DFT results

slab model of the monoclinic Hf0.5Zr0.5O2 (-101) surface (P21/c, free-standing, 8 cation layers), Hf and Zr in alternate planes, with 1 × (O replaced by 2 F) on each face per 35 Å² cell | r²SCAN+rVV10 (remark: not checked against measurements) | change from the bulk in the spacing between cation layers 1 and 2 (counted from the surface, mean of both faces): -6.4 % | change from the bulk in the spacing between cation layers 2 and 3 (counted from the surface, mean of both faces): 4.0 % | change from the bulk in the spacing between cation layers 3 and 4 (counted from the surface, mean of both faces): 0.5 % | change from the bulk in the spacing between cation layers 4 and 5 (counted from the surface, mean of both faces): 0.2 %
free-standing (110) slab of polar orthorhombic (Pca21) ZrO2 with 8 cation layers, polar axis c, with 3 × (O added as a peroxide) on each face per 37 Å² cell | r²SCAN+rVV10 (remark: not checked against measurements) | change from the bulk in the spacing between cation layers 1 and 2 (counted from the surface, mean of both faces): 0.1 % | change from the bulk in the spacing between cation layers 2 and 3 (counted from the surface, mean of both faces): -0.2 % | change from the bulk in the spacing between cation layers 3 and 4 (counted from the surface, mean of both faces): 0.2 % | change from the bulk in the spacing between cation layers 4 and 5 (counted from the surface, mean of both faces): -0.3 %